Calculated properties

We ran r2SCAN+rVV10 on r2SCAN geometries on the recoil ejection of H2O from the surface of α-cristobalite SiO2(101) with 4.9 single silanols per nm² after addition of 1.2 HF per nm² (non-covalently held H2O, kicked as one body along the outward surface normal, H depth 0.12 Å from the topmost atom, 1.63 nm² cell, 0 K) (remark: not checked against measurements) and found that its frozen-geometry removal energy E_rem of neutral H2O is 0.95 eV.